First-principles data

compound; system; functional; remark; reaction energy with each species adsorbed separately [eV]
the reaction (Cp)* + O* → cyclo[CCHCHCHCH]* + OH* on Ru(0001); -; RPBE//rev-vdW-DF2; not checked against measurements; 1.06
SiH₄* + Cl* → SiH₃* + HCl* on Mo(110) (8.9 Cl/nm² precoverage); simulation cell of 1.12 nm² in the surface plane; r²SCAN+rVV10//rev-vdW-DF2; "not checked against measurements; an adsorbed state may be short-lived; it may split as it lands; the layer rearranges into a higher form than its reference, and a lower one may exist"; 0.80